Computed values

surface reaction CH$_2$CCHCH_ads → C$_2$H$_2$_ads + CH$_2$C_ads over Ir(111) / RPBE//rev-vdW-DF2 / intrinsic activation energy of the surface step, from the adsorbed reactant: 1.03 eV
an N dangling bond (backed by three Al) near the interface of Al2O3 on Al0.25Ga0.75N(0001), 1.1 Å into the Al0.25Ga0.75N from interface 2, the N face, (000-1), of Al0.25Ga0.75N against Al2O3, total charge 0, reaction: N• + H2 → N-H + H / HISS (remark: one path at one site in one model; the H2 is bound to the site; the released atom ends up bonded, not free; not checked against measurements) / final-state energy, E$_{FS}$, with the bare neutral dangling bond and H$_2$ in the gas phase as the energy zero: -0.09 eV / reaction energy at infinite separation of reactants and products: -0.32 eV
amorphous InGaZnO4 of low density (5.53 g/cm³), In atom (with a share of the trapped electrons; neighbours O at 2.22, 2.28, 2.34, 2.40 and 2.43 Å; nearest metal In at 3.03 Å; 2.95 Å from the defect) at interstitial H (charge -1; as a hydroxyl; nearest metals In at 2.6 Å, In at 2.7 Å, In at 2.9 Å, Ga at 3.1 Å and In at 3.3 Å) / DFT-r2SCAN (remark: not checked against measurements; a learned potential made the glass; metals trap two of the electrons, and in HSE06 such forms are almost never as stable as charge +1; without the cell's charged background, about 0.2 eV higher per unit of positive charge; with the core hole its sign may differ) / In 1s XPS binding energy shift (initial-state approximation) referenced to the mean of all In sites in the defect-free film: 0.27 eV / change in the atom's initial-state In 1s binding energy on introducing the defect: 0.25 eV
gas-phase TS for HfCl$_4$ + Si(OH)$_2$(OSiH$_3$)$_2$ → Hf(OSi(OH)(OSiH$_3$)$_2$)Cl$_3$ + HCl, singlet path; second reactant: a molecular model of a geminal silanol; surface modeled: silica / ωB97X-D3(BJ) (remark: another of the model's groups binds in the highest saddle, which may lie too low) / H-Cl distance (forming bond): 1.41 angstrom / MBO of the forming H–Cl bond: 0.70
SiF$_4$ adsorbed on hydroxylated monoclinic ZrO$_2$($\bar{1}$11) with 4.5 × 10¹⁴ bridging OH per cm², molecular adsorption, coverage 0.75 nm⁻² / r2SCAN+rVV10 (remark: a bond of the surface opens) / surface preparation energy (distortion to the adsorption geometry): 1.50 eV / molecular deformation energy on adsorption: 4.10 eV / interaction energy between the deformed adsorbate and the deformed surface: -8.10 eV / nonlocal correlation contribution to the adsorption energy (dispersion): -0.33 eV / adsorption-induced change in zero-point energy: 0.03 eV / maximum harmonic frequency of the adsorbate: 855 1/cm
amorphous Ga-Zn oxide (Ga:Zn = 5:1), O atom (bonded to 3 Ga; 3.25 Å from the defect) at an O vacancy holding one H (charge -1; as H on metal; the missing O was bonded to 2 Ga and 2 Zn; nearest metals Ga at 1.4 Å, Ga at 1.7 Å, Ga at 2.1 Å, Ga at 3.0 Å and Ga at 3.6 Å) / LAK on r2SCAN geometries (remark: such values missed their lab check; a learned potential made the glass; metals trap two of the electrons, and in HSE06 such forms are almost never as stable as charge +1; the sign means little, as η is near 1) / C_Q (e²qQ/h) of ¹⁷O: -4.03 MHz
CHOH* dissociation into CH* and OH* on the Al/Ni-terminated NiAl(110) surface / harmonic transition-state theory on r2SCAN+rVV10//rev-vdW-DF2 (remark: the same calculation in rev-vdW-DF2 missed its lab check on barriers) / log10(k$_1$/s⁻¹), forward step, T = 200 °C: 11.4 / log10(k$_1$/s⁻¹), forward step, T = 300 °C: 11.7 / log10(k$_1$/s⁻¹), forward step, T = 400 °C: 12.0 / log₁₀(k_−1/s⁻¹), reverse step, per site with θ = 1 for each reacting adsorbate, T = 300 °C: -0.9
AsCl$_2$⁺ + SH⁻ channel in the electron-impact ion-pair dissociation of gas-phase AsCl$_2$(SH) / CCSD(T)//ωB97X-D3(BJ) (remark: not checked against measurements) / reaction threshold energy from thermochemistry at 0 K: 8.83 eV
hafnium oxide [Pca2$_1$], arsenic in an interstitial position (As$_{\mathrm{i}}$), ground-state configuration along the migration path / DFT-HSE06 (remark: a rival form or path lies close; not checked against measurements) / min eig(P$_{ij}$), elastic dipole tensor, q = -1, E$_F$ − E$_{VBM}$ = 0 (positive for expansion): 20.6 eV / P$_2$ (principal elastic dipole components ordered P$_1$ ≤ P$_2$ ≤ P$_3$, positive = expansive), q = -1, E$_F$ = E$_{VBM}$: 34.2 eV / largest principal value of the elastic dipole tensor in charge state -1 with the Fermi level at the VBM (positive for lattice expansion): 39.7 eV
the aqueous cleavage of the Si-H bond of Si(GeH3)2(SiH3)-H (a cluster model of SiGe) by water, 3 further explicit waters, in pure water, associative path / LC-ωPBE-D3(BJ)/SMD//B3LYP-D4 (remark: this method missed its lab check; the change with temperature is unreliable) / log10 of the per-bond transition state theory rate in s⁻¹ at 80 °C in pure H2O: -9.8 / log10 of the per-bond transition state theory rate in s⁻¹ at 160 °C in pure H2O: -7.2
clean GaP(001)-2×4 with mixed dimers, reaction As4(g) → As4* (adsorption of a growth species), 2.36 nm² cell / HSE06-D3(BJ)//r2SCAN+rVV10 (remark: its k-points omit Γ, so the gap may be too wide) / calculated gap of the thin slab with its surface states (before adsorption): 1.93 eV / highest occupied level of the slab (before adsorption, relative to vacuum): -5.05 eV / lowest unoccupied level of the slab (before adsorption, relative to vacuum): -3.12 eV / calculated gap of the thin slab with its surface states (with the molecule adsorbed): 1.72 eV / highest occupied level of the slab (with the molecule adsorbed, relative to vacuum): -4.96 eV / lowest unoccupied level of the slab (with the molecule adsorbed, relative to vacuum): -3.24 eV
non-crystalline Ga$_2$O$_3$, O atom (bonded to 3 Ga at 1.83 to 1.93 Å), pristine structure from quench run 1 / LAK on r2SCAN geometries (remark: such values missed their lab check; a learned potential made the glass) / C_Q (e²qQ/h) of ¹⁷O: 5.40 MHz